Task: estimate the r²SCAN+U result for Hg2NiWO6 (R3).
Answer: computed lowest direct bandgap 0.62 eV

Q: What does DFT-PBE give for CsVP₂S₇ (C2, monoclinic)?
A: The net spin moment is 0.00 μB per atom.